When the Cu(111) surface carrying 6.1 adsorbed nitrogen atoms per nm², with no termination before adsorption (0.66 nm² cell) is calculated with rev-vdW-DF2//r²SCAN+rVV10 (remark: a rebuilt layer, which a real surface needn't reach; r2SCAN+rVV10 missed its lab check on level shifts), the work function Φ is 5.04 eV and the change in work function from the unmodified surface is -0.02 eV.

We ran r²SCAN+rVV10 on the Mo(100) surface carrying 2.5 adsorbed chlorine atoms per nm², with no termination before adsorption (0.79 nm² cell) (remark: r2SCAN+rVV10's magnetism here may be an artefact; this method missed its lab check on level shifts) and found that its work function Φ is 4.63 eV and its change in work function from the unmodified surface is 0.48 eV.